Computed values

Au14CuMg (#123), Zn replacing Au (site 4 of 5), site fraction 1/28 by HSE => density of states within about 0.4 eV of the Fermi level 0.245 states/eV per atom
AlGa4Rh (#140) by r²SCAN => density of states within about 0.4 eV of the Fermi level 0.363 states/eV per atom
Cu4Ge3SnY2 (#21), Zn replacing Cu (site 3 of 3), site fraction 1/12 by r²SCAN => density of states within about 0.4 eV of the Fermi level 0.289 states/eV per atom
BIn2LaRu2 (#123) by r²SCAN => density of states within about 0.4 eV of the Fermi level 0.407 states/eV per atom
AgGa7 (#225) by HSE (remark: doubtful) => density of states within about 0.4 eV of the Fermi level 0.337 states/eV per atom
AlHf3N (#63), Ca replacing Hf (14-fold site), 8.33% Ca substitution by mBEEF => density of states within about 0.4 eV of the Fermi level 0.493 states/eV per atom
Cu3Ni (#12), neutral O interstitial, cell size N_atoms = 32 by v2-sregTM (remark: doubtful: the average over energy may be far from the value at the Fermi level itself, and can even change the other way) => density of states within about 0.4 eV of the Fermi level 0.493 states/eV per atom
Sr2CaAl9 (R-3m) by r²SCAN => density of states within about 0.4 eV of the Fermi level 0.376 states/eV per atom
C11b PdTi2, Mn replacing Pd, site fraction 1/9 by HSE => density of states within about 0.4 eV of the Fermi level 0.503 states/eV per atom
Al5Cu7Zr (#5), neutral Cu on the Al site (next to 4 Al, 6 Cu and 2 Zr), cell size N_atoms = 26 by HSE03 => density of states within about 0.4 eV of the Fermi level 0.299 states/eV per atom
Co4CuNi (#146) by HSE (remark: doubtful: the cells may be in different spin or electronic states, so their differences needn't come from the stated change) => density of states within about 0.4 eV of the Fermi level 0.320 states/eV per atom, spin polarisation near the Fermi level -31.57 %, largest spin moment on one atom 2.111 μB
Mo3NbSe6Te2 (#1) by HSE06+D3(BJ) (remark: doubtful: the cell isn't fully relaxed) => density of states within about 0.4 eV of the Fermi level 0.233 states/eV per atom
CuNi4 (#139) by GGA-PBEsol => density of states within about 0.4 eV of the Fermi level 1.363 states/eV per atom, spin polarisation near the Fermi level -56.62 %, shear modulus (Hill average) 95.49 GPa, Young's modulus (Hill average) 249.8 GPa, largest spin moment on one atom 0.642 μB, Poisson's ratio (Hill average) 0.308
Cu5Pd2Rh (#139), neutral vacant Pd site, cell size N_atoms = 32 by optB88-vdW => density of states within about 0.4 eV of the Fermi level 0.864 states/eV per atom
Ni5V (#65), neutral vacant Ni site (site 2 of 3), cell size N_atoms = 36 by HSE => density of states within about 0.4 eV of the Fermi level 0.618 states/eV per atom
ZrGa2-type Al2Ti, Sn replacing Al (site 1 of 3), site fraction 1/24 by rMS-RPBEl => density of states within about 0.4 eV of the Fermi level 0.457 states/eV per atom
Ti2MoSb (P4/mmm), Zr substituting for Ti, 1 in 16 by r²SCAN => density of states within about 0.4 eV of the Fermi level 0.657 states/eV per atom
GaPd6Zr (#123) by r²SCAN+SOC => density of states within about 0.4 eV of the Fermi level 0.393 states/eV per atom
TaFeGe (P63mc), Mo substituting for Ta, 1 in 12 by HSE => density of states within about 0.4 eV of the Fermi level 0.304 states/eV per atom, spin polarisation near the Fermi level -20.63 %, net spin moment of the cell 23.06 μB, largest spin moment on one atom 2.530 μB
Ge4MoRu (#11) by r²SCAN => density of states within about 0.4 eV of the Fermi level 0.378 states/eV per atom
As6Mg4Rh7 (#229), Zn replacing Mg, site fraction 1/8 by vdW-DF3-opt2 => density of states within about 0.4 eV of the Fermi level 0.376 states/eV per atom
IrWO5 (Amm2), neutral Ir vacancy, 28-atom cell by mBEEF => density of states within about 0.4 eV of the Fermi level 0.258 states/eV per atom
Hf2N4ScZr (#10), S replacing N (next to 3 Hf, 1 Sc and 2 Zr), site fraction 1/16 by r²SCAN => density of states within about 0.4 eV of the Fermi level 0.280 states/eV per atom
C6CrNb2Ta3 (#156) by HSE12 => density of states within about 0.4 eV of the Fermi level 0.229 states/eV per atom, spin polarisation near the Fermi level -12.21 %, largest spin moment on one atom 2.551 μB